ScCuGa5 (space group P4/mmm) by r2SCAN => volume 16.6 Å³/atom
Ir2Co13 (space group P-1), (1 -2 1) slab by r2SCAN => work function 5.13 eV